Simulation summary

hexagonal BO3SbSr3 (space group P6_3/mmc, #194) by r2SCAN with spin-orbit coupling -> share of Rashba's pattern in the conduction edge's spins in r2SCAN 0.00 %, valley splitting of the valence edge in r2SCAN 0.000 meV
monoclinic Bi24Ga7LuO48 (space group Cm, #8) by r2SCAN with spin-orbit coupling -> share of Rashba's pattern in the conduction edge's spins in r2SCAN 54 %, share of the conduction edge's spins on one axis in r2SCAN 98 %, overall share of the conduction edge's spins on one axis in r2SCAN 97 %, valley splitting of the valence edge in r2SCAN 0.000 meV
tetragonal AgAs2In3S2 (space group P-4m2, #115) by r2SCAN with spin-orbit coupling -> share of Rashba's pattern in the conduction edge's spins in r2SCAN 0.00 %, share of the conduction edge's spins on one axis in r2SCAN 50 %, overall share of the conduction edge's spins on one axis in r2SCAN 50 %, valley splitting of the valence edge in r2SCAN 0.000 meV
LiNbO3-type ZnSnO3 (space group R3c) by r2SCAN with spin-orbit coupling -> share of Rashba's pattern in the conduction edge's spins in r2SCAN 0.00 %, valley splitting of the valence edge in r2SCAN 0.000 meV
gamma-O3W by r2SCAN with spin-orbit coupling -> share of Rashba's pattern in the conduction edge's spins in r2SCAN 0.00 %, valley splitting of the valence edge in r2SCAN 0.000 meV